Computed values

| Compound | Space group | Theory | Result |
|---|---|---|---|
| CuBrCl₃ | P1̄, triclinic | r²SCAN+rVV10 | copper 3d density of states at the Fermi energy per eV per copper atom 0.088; bromine 4p density of states at the Fermi energy per eV per bromine atom 0.12; chlorine 3p density of states at the Fermi energy per eV per chlorine atom 0.080 |
| Sr2La4Mg2RuO12 | I4/mmm | r²SCAN | strontium 4d density of states at the Fermi energy per eV per strontium atom 0.019; lanthanum 5d density of states at the Fermi energy per eV per lanthanum atom 0.003; lanthanum 4f density of states at the Fermi energy per eV per lanthanum atom 0.001; ruthenium 4d density of states at the Fermi energy per eV per ruthenium atom 0.86; oxygen 2p density of states at the Fermi energy per eV per oxygen atom 0.032 |
| CuAg5Zn2 | Amm2 | r²SCAN | copper 3d density of states at the Fermi energy per eV per copper atom 0.075; silver 4d density of states at the Fermi energy per eV per silver atom 0.036; zinc 3d density of states at the Fermi energy per eV per zinc atom 0.004 |
| intermetallic Cu₂Ag₇ | C2/m, monoclinic | r²SCAN | copper 3d density of states at the Fermi energy per eV per copper atom 0.087; silver 4d density of states at the Fermi energy per eV per silver atom 0.039 |